Calculated properties

Compound & System & Theory & Displacement of the Ga atom from the lattice site (charge 0) [Å] \\
\hline
B-niobium(V) oxide & substitutional Ga on the Nb site (GaNb) & HSE06 hybrid DFT & 0.18 \\